Calculated properties

Formula  Space group  Method  Heat of formation [eV per atom]
Ca6NiN5  P6_3/mcm, #193  DFT (r2SCAN)  -0.85